Calculated properties

formula  symmetry  system  method  remark  result
K2NiF4-type Ca2SiO4  I4/mmm  +4.5% shear strain between [001] and [100]  GGA-PBEsol  -  total energy per atom referenced to zero strain 7.012 meV per atom; shear stress τ 4.736 GPa
ordered SiSe0.5S1.5  #4  -  rVV10  doubtful  electron effective mass 0.72 m_e